Crystal	Space group	Case	Method	Remark	Result
O vacancy with added N near the amorphous Al₂O₃/amorphous InGa₃Zn₂O₈ interface	-	z = 4.9 Å into amorphous InGa₃Zn₂O₈, with z = 0 at interface 1	r²SCAN	one site in one model; shallow levels aren't counted; the defect moves or rebonds away from this site; a nearby site is lower; a lower state of another sort isn't counted; includes a wider rearrangement of the stack; a more oxidized form may be more stable; its depth differs with its charge	stable charge state q at E_F = E_V (amorphous InGa₃Zn₂O₈) 5 e
a free-standing (100) film of 6 cation layers cut from polar orthorhombic (Pca21) Hf0.5Zr0.5O2	-	polar axis c, Hf and Zr in alternate planes, 1×2 cell, bare, doped with 1 La for Hf and 1 F for O per 51 Å² cell, dopants in the outermost cation layer at the face with the lower vacuum level before doping	r2SCAN+rVV10	this method missed its lab check; the doped film is only metastable	segregation energy E_seg relative to the centre of the film (negative if favourable) -2.311 eV per La
the reaction SiCl2OC(CH3)(CHC(CH3)(O))* → SiClOC(CH3)(CHC(CH3)(O))* + Cl* on Co/Si-terminated CoSi2(110)	-	-	harmonic transition-state theory on rev-vdW-DF2	this method missed its lab check on barriers	base-10 logarithm of the forward reaction rate constant in s⁻¹ at 200 °C 10.2; base-10 logarithm of the forward reaction rate constant in s⁻¹ at 300 °C 10.6; base-10 logarithm of the forward reaction rate constant in s⁻¹ at 400 °C 10.9; lg(k_rev/s⁻¹) at 300 °C, site-normalised, unit coverages 10.3
2H-AlN	-	(C_N + Hf_Al) complex, charge +1, spin 1/2, about C3v symmetry, nucleus: Al with 4 N at 1.88 to 1.95 Å, 7.05 Å from the atom with the most spin	DD-PBE0 on HSE06 geometries	the isotropic part lacks core polarization	²⁷Al isotropic hyperfine coupling constant 0.39 MHz; axial part b of the aluminum-27 hyperfine interaction (A∥ = A_iso + 2b) 0.30 MHz
bare Mo(110)	-	band of the symmetric Mo-C stretch of CH2 bonded to C and three Mo (mixed with the skeletal bend at CH2 bonded to C and three Mo; skeletal bend at Mo bonded to C and 10 Mo; one mode per cell) at the reacting site before the step Et* → CH2=CH2* + H* (earlier: Et is adsorbed alone), 1.1 nm² cell	r2SCAN+rVV10	such values missed their lab check in r2SCAN+rVV10	harmonic frequency 440 1/cm; harmonic wavenumber after deuteration (H → D) 409 1/cm
elementary step Rh(hfac)* + O* → Rh* + CF₃C(O)₂CHC(CF₃)O* on the Rh(100) surface	-	hfac: hexafluoroacetylacetonate	harmonic transition-state theory on RPBE//rev-vdW-DF2	the saddle is only one stage's, and another may be higher; the barrier may be too low, as DFT didn't follow the whole path; the barrier may be far too high, as the path may not begin at the reactant's lowest pose; DFT didn't follow the whole path	lg(k_rev/s⁻¹) at 300 °C, site-normalised, unit coverages 6.3
a-GaZnO (Ga:Zn = 1:2)	-	O atom (bonded to 1 Ga and 3 Zn; 2.74 Å from the defect) at interstitial H (charge -1; as H on metal; nearest metals Zn at 1.6 Å, Zn at 2.0 Å, Zn at 2.4 Å, Ga at 2.5 Å and Ga at 2.9 Å)	r²SCAN	such values missed their lab check; a learned potential made the glass; usually not the lowest form at this charge; includes a lasting rearrangement of the glass	¹⁷O NMR quadrupolar coupling parameter C_Q -2.51 MHz; asymmetry parameter η of the electric field gradient tensor 0.44
α-cristobalite SiO₂(101) with a single-silanol density of 4.9 nm⁻²	-	band of the antisymmetric Si-O stretch of O bonded to two Si (one mode per cell) at the reacting site before the step O-SiMe3* + WF6 → O-WF5* + SiMe3F (earlier: SiMe3(NMe2) binds at O-H and loses NMe2 as HNMe2), lateral cell size 1.6 nm²	rev-vdW-DF2	-	average length of the stretching bonds 1.640 angstrom
cristobalite-like GeSe2	I-42d	interstitial Li	DD-RSH-CAM	this charge state isn't settled	nearest-neighbour Li–Se distance, charge state -1 2.53 angstrom
monoclinic HfO₂	P2₁/c	(Lu_Hf + Ti_Hf) complex, charge +2, spin 3/2, about C1 symmetry, nucleus: O with 1 Ti at 2.12 Å and 2 Hf at 2.24 to 2.29 Å, with the most spin	HSE	-	p-projected spin magnetization within the atom's PAW sphere 0.676 electrons
4H-SiC	-	(B_C + Mg_Si) complex, 4H polytype, charge -2, spin 1/2, on the quasi-cubic site of C and the quasi-cubic site of Si, about C3v symmetry, nucleus: C with 4 Si at 1.89 to 1.91 Å, 5.23 Å from the atom with the most spin	HSE	-	¹³C hyperfine A-tensor eigenvalue closest to zero 7.54 MHz; ¹³C hyperfine principal value A_2 (intermediate in magnitude) 7.54 MHz; largest-magnitude principal value of the ¹³C hyperfine tensor 8.03 MHz; core contribution to A_iso(¹³C) 0.18 MHz
C vacancy with added 4 H near the interface of SiO2 on the polar faces of 4H-SiC	-	d = 3.8 Å into 4H-SiC, interface 1: SiO₂/Si-face 4H-SiC(0001)	r²SCAN	one site in one model; not checked against measurements	binding energy (positive if bound) relative to 4 separate atoms of interstitial H 7.0 Å into the 4H-SiC (Fermi level at the VBM of 4H-SiC) 2.80 eV; binding energy (positive if bound) relative to 4 separate atoms of interstitial H 7.0 Å into the 4H-SiC (Fermi level at mid-gap of 4H-SiC) 9.93 eV; binding energy (positive if bound) relative to 4 separate atoms of interstitial H 7.0 Å into the 4H-SiC (Fermi level at the CBM of 4H-SiC) 4.58 eV
hydroxylated cubic bixbyite Y₂O₃(111) (3.1 bridging OH/nm²)	-	surface Y atom (bonded to 6 O, and to O of the adsorbate; 1.5 Å below the adsorbate-free surface's top heavy atom) beside reacted acetic acid (split into C2H3O2 (on Y) and H (on O)), coverage = 0.52/nm2	r2SCAN on r2SCAN+rVV10 geometries	other products may be lower	Bader effective charge of yttrium in the ground state 2.23 e; atoms-in-molecules (AIM) charge on Y with the core vacancy present and its charge counted 2.53 e
Ga₂O₃ in the amorphous phase	-	O atom (neighbours Ga at 1.84 Å (which has 4 O), Ga at 1.94 Å (6 O), Ga at 2.02 Å (6 O), Ga at 2.22 Å (5 O)), defect-free, melt-quenched sample 8, broadened by 1 eV, energy scale aligned to the experimental peak of ZnO	r2SCAN with half a core hole	such values missed their lab check; a learned potential made the glass	O K-edge XANES onset energy at σ = 0.25 Mb 533.26 eV; O K-edge XAS intensity-weighted average energy (IWAE, 528–548 eV) 539.74 eV; 1st peak energy in O K-XANES (of 3 peaks) 535.7 eV; hν at the 2nd of 3 O K-edge absorption maxima 539.9 eV; energy position of peak 3 of 3 in the O K-edge absorption spectrum 543.2 eV
antiparallel bilayer of GaSe-type AlS on GaS midway between AbbA BaaB and AbbA CbbC stacking	-	stacking sequence read from the bottom up, capital letters denote anions, lattice-matched by strain	r2SCAN+rVV10	not checked against measurements	energy relative to AbbA BaaB stacking 13.60 meV per unit cell; d_int (distance between the layers' facing atomic planes) 3.335 angstrom; ΔV (top vacuum − bottom vacuum) 25.2 mV
CdF₂(111)	-	reaction Cd* + 2 F* + 2 Zn(C2H5)2(g) → Cd vacancy + Cd(C2H5)2(g) + 2 ZnF(C2H5)(g) at a top Cd atom (originally bonded to 7 F), lateral cell area of 1.50 nm²	RPBE//r2SCAN+rVV10	r2SCAN+rVV10 missed its lab check on which materials etch	energy of the overall reaction per atom removed 1.55 eV
a-InGaO (In:Ga = 1:5)	-	O atom (bonded to 4 Ga; 3.28 Å from the defect) at interstitial H (charge -1; as H on metal; nearest metals Ga at 1.9 Å, In at 1.9 Å, Ga at 3.0 Å, Ga at 3.2 Å and Ga at 3.5 Å)	r²SCAN	such values missed their lab check; a learned potential made the glass; usually not the lowest form at this charge; the sign means little, as η is near 1	¹⁷O NMR quadrupolar coupling parameter C_Q 3.26 MHz; asymmetry parameter η of the electric field gradient tensor 0.97
bilayer of SnSSe (Se-Sn-S from the bottom) on SnSSe (S-Sn-Se from the bottom) in AbC AbC stacking	-	registry given bottom first, anions in caps	HSE06 on r2SCAN+rVV10 geometries	not checked against measurements	E_VBM − E_vac(top) at 0.12 of the way from Γ to M -6.866 eV; VBM weight on layer 1 from the bottom 50 %; VBM weight on layer 2 from the bottom 50 %; CBM energy at the M point referenced to the top-surface vacuum level -5.232 eV; CBM weight on layer 1 from the bottom 50 %; CBM weight on layer 2 from the bottom 50 %
the reaction CH3F* → CH3* + F* on Ir(100)	-	-	optB88-vdW//rev-vdW-DF2	the same calculation in rev-vdW-DF2 missed its lab check	activation energy (E_a) relative to the adsorbed reactant state 1.41 eV; transition-state energy relative to the gas-phase reactant 1.12 eV
baddeleyite (ZrO₂)	-	Sr_Zr defect, spin-polarized, total moment 1 μB at charge state -1 and 0 μB at charge state -2	DD-r2SCAN	one charge is never the lowest (negative U)	(-/2-) double acceptor level above the valence band 1.46 eV; (-/2-) double acceptor level below the conduction band 4.55 eV
transition state for gas-phase ligand exchange between SiH₂I₂ and SiH(CH₃)₃ to give SiH₃I and SiI(CH₃)₃	-	singlet PES	ωB97X-D3(BJ)	-	magnitude of the imaginary vibrational frequency 151 1/cm; silicon–silicon distance for the additional bond joining the two reactants 3.02 angstrom; Mayer BO of the additional intermolecular Si-Si bond between the reactants 0.18; Hirshfeld group charge Q of the atoms originating from the first reactant -0.23 e
Al-vacancy defect near the interface between Al₂O₃ and Al₀.₂₅Ga₀.₇₅N(0001)	-	4.1 Å into the Al0.25Ga0.75N from interface 2, the N face, (000-1), of Al0.25Ga0.75N against Al2O3, at a site bonded to 4 N, Fermi level at the VBM of Al0.25Ga0.75N, against fcc Al	r²SCAN	one site in one model; a broken-symmetry spin state; not checked against measurements	defect formation energy in charge state +1 9.13 eV
diamond cubic Si	-	(Au_Si + Cᵢ) complex, spin-polarized, total moment 0 μB at charge state -1 and 1 μB at charge state -2	HISS	the same atoms are lower as another defect; the spin is unsure; may be a broken-symmetry spin state; such barriers missed their lab check, and real ones can be far lower	classical barrier to electron trapping by the defect in charge state -1, from configuration-coordinate curves 0.01 eV; Marcus activation energy for electron capture by the defect in charge state -1 0.01 eV
a-InGaZnO (In:Ga:Zn = 1:1:2)	-	O atom (neighbours Ga at 1.86 Å (which has 4 O), Zn at 1.91 Å (4 O), In at 2.03 Å (5 O); 2.88 Å from the defect) at an O vacancy holding one H (charge -1; as H on metal; the missing O was bonded to 1 In, 1 Ga and 2 Zn; nearest metals In at 1.6 Å, Ga at 1.6 Å, Zn at 2.5 Å, Ga at 2.9 Å and Zn at 2.9 Å)	HSE06 on r2SCAN geometries	such values missed their lab check; a learned potential made the glass; metals trap two of the electrons, and in HSE06 such forms are almost never as stable as charge +1	¹⁷O NMR quadrupolar coupling parameter C_Q 5.60 MHz; asymmetry parameter η of the electric field gradient tensor 0.14